Calculated properties

formula & space group & system & theory & calculated band gap Eg [eV] \\
\hline
rock-salt tantalum(II) oxide & - & - & TPSS & 0.00 \\
HgHfCl6 & R-3, no. 148 & ε = +4.5% along [0001], all other strain components zero & HSE06 & 3.28 \\
ordered In0.2Ga0.6Al0.2Sb & R3m, no. 160 & (0001) biaxial strain, ε = -1% & HISS & 0.93 \\
ordered Ge0.7Si0.3 & R3m, no. 160 & - & HSE06 & 1.02 \\